{"compound": "Ga4O", "space_group": "P-43m", "system": "on the lattice of Ga4N", "method": "rev-vdW-DF2", "DOS within ~0.2 eV of E_F [states/eV per atom]": 0.585}
{"compound": "Cs3YbF6", "space_group": "Fm-3m", "method": "r2SCAN+rVV10", "remark": "doubtful", "DOS within ~0.2 eV of E_F [states/eV per atom]": 1.142}
{"compound": "3C-barium ruthenate", "method": "DFT (r2SCAN)", "DOS within ~0.2 eV of E_F [states/eV per atom]": 0.256, "spin polarization around the Fermi energy [%]": -50.87, "maximum spin magnetic moment on a single atom [Bohr magnetons]": 1.607}
{"compound": "CoIr2Si6", "space_group": "P-3m1", "system": "on the lattice of CoNi2Si6", "method": "rSCAN", "DOS within ~0.2 eV of E_F [states/eV per atom]": 0.258}